Calculated properties

| formula | space group | theory | result |
|---|---|---|---|
| Nb10Ta | C2/m, no. 12 | r2SCAN+SOC | density of states within about 0.4 eV of the Fermi level 1.361 states/eV per atom |
| Ni5Fe3 | Cmmm, no. 65 | DFT (PBEsol) | density of states within about 0.4 eV of the Fermi level 0.879 states/eV per atom; spin polarisation near the Fermi level -49.96 %; largest spin moment on one atom 2.694 μB; magnetocrystalline anisotropy (positive for an easy axis) -0.006 meV/atom; magnetocrystalline anisotropy per volume (positive for an easy axis) -0.094 MJ/m³; orbital moment of the most magnetic element 0.048 μB |